* cubic ordered In₀.₂₅Al₀.₇₅P (P4̄3m), substitutional Ru impurity at the Al site, ordered alloy: DFT (r2SCAN) nearest-neighbour Ru–P distance, charge state +1 2.29 Å, off-center displacement of Ru (charge state +1) 0.01 Å, nearest-neighbour Ru–P distance, charge state 0 2.31 Å, off-center displacement of Ru (charge state 0) 0.03 Å